* In2O3 (Ia-3) with Ta on 6.25% of the In sites (1.9×10²¹ cm⁻³), periodic array of neutral dopants, site beside 6 O, at the undoped r2SCAN lattice, site symmetry 2: DFT-r2SCAN (remark: not checked against measurements; another form is close in energy, and other methods may prefer it) linear lattice strain per dopant density 2.33 Å³, theoretical change in the band gap from the dopants' lattice strain alone -0.076 eV
* In2O3 (Ia-3) with Zr on 3.12% of the In sites (9.5×10²⁰ cm⁻³), periodic array of neutral dopants, site beside 6 O, at the undoped r2SCAN lattice, site symmetry 2: DFT-r2SCAN (remark: not checked against measurements; another form is close in energy, and other methods may prefer it) linear lattice strain per dopant density 1.55 Å³, theoretical change in the band gap from the dopants' lattice strain alone -0.025 eV